DFT results

At the DFT (LDA) level, CaSnTi2O6 (space group P4/mmm) shows a hole mass (harmonic mean over directions) of 0.809 m_e.
According to DFT-PBE, Cs1 In1 Mo1 O8 W1 (space group No. 156) (remark: doubtful) has a hole mass (harmonic mean over directions) of 3.555 m_e.
According to DFT-PBE, rhombohedral aluminum carbide (space group No. 166) has a hole mass (harmonic mean over directions) of 0.722 m_e.
According to DFT-r2SCAN, In2GaAl3N6 (space group P3m1) (at 10 GPa) has a hole mass (harmonic mean over directions) of 0.745 m_e.
At the DFT-PBEsol level, Ge1 N4 Si2 (space group No. 6) (biaxial ε_∥ = +1.5%, (100) plane) shows a hole mass (harmonic mean over directions) of 1.136 m_e.
At the DFT (LDA) level, hexagonal boron nitride (remark: doubtful) shows a hole mass (harmonic mean over directions) of 0.909 m_e.
At the DFT-PBE level, Al2 Ga3 In1 N6 (space group No. 156) shows a hole mass (harmonic mean over directions) of 0.606 m_e.
According to r²SCAN+D3(BJ)-ATM, HfTiO4 (hafnium titanate) (space group No. 26) (biaxial ε_∥ = +0.75%, (100) plane) has a hole mass (harmonic mean over directions) of 3.506 m_e.
According to DFT (LDA), K2TaVO6 (space group Fm-3m) (remark: doubtful) has a hole mass (harmonic mean over directions) of 1.417 m_e.
At the DFT (LDA) level, Zn6SSe5 (space group Cm) shows a hole mass (harmonic mean over directions) of 0.273 m_e.
According to LAK, Al1 Ga1 In2 O6 (space group No. 8) (biaxial ε_∥ = +2%, (001) plane) has a hole mass (harmonic mean over directions) of 2.458 m_e.
At the DFT-PBEsol level, Hf1 O9 Sr3 Ti1 Zr1 (space group No. 38) (at 5 GPa) shows a hole mass (harmonic mean over directions) of 1.280 m_e.
At the PBE+U level, TiSn2SiO8 (space group P3m1) (remark: doubtful) shows a hole mass (harmonic mean over directions) of 3.045 m_e.
At the rSCAN level, FeAsS (iron arsenic sulfide) (space group No. 14) (shear strain of +4.5% between the [100] and [010] directions) (remark: doubtful) shows a hole mass (harmonic mean over directions) of 1.748 m_e.
According to DFT-PBEsol, CsKAgBiBr6 (space group F-43m) has a hole mass (harmonic mean over directions) of 0.341 m_e.
At the DFT-PBEsol level, La5LuO9 (space group Cm) (remark: doubtful) shows a hole mass (harmonic mean over directions) of 2.863 m_e.
According to DFT-r2SCAN, Al1 In2 P2 Sb1 (space group No. 44) (+2% strain applied along the [001] axis) (remark: doubtful) has a hole mass (harmonic mean over directions) of 0.158 m_e.
According to PBE+D3, Ca1 Cd2 P2 (space group No. 164) has a hole mass (harmonic mean over directions) of 0.188 m_e.
According to PBEsol+D3(BJ), Cd1 Mg1 S1 Se1 (space group No. 156) has a hole mass (harmonic mean over directions) of 0.481 m_e.
According to PW91+U, O6 Sr2 Ti1 Zr1 (space group No. 99) (at 6 GPa) (remark: doubtful) has a hole mass (harmonic mean over directions) of 1.253 m_e.
At the PBE+D3 level, Al1 B4 Ga3 N4 P4 (space group No. 187) (remark: doubtful: the gap is so narrow that the bands may be inverted) shows a hole mass (harmonic mean over directions) of 0.227 m_e.
At the DFT-PBEsol level, Br1 I2 Pb1 Rb1 (space group No. 47) (at 1.5 GPa) shows a hole mass (harmonic mean over directions) of 0.316 m_e.
According to DFT-PBEsol, Al2 As1 P1 (space group No. 8) has a hole mass (harmonic mean over directions) of 0.291 m_e.
According to DFT-PBE, 3R-ScCuO2 (remark: doubtful) has a hole mass (harmonic mean over directions) of 0.912 m_e.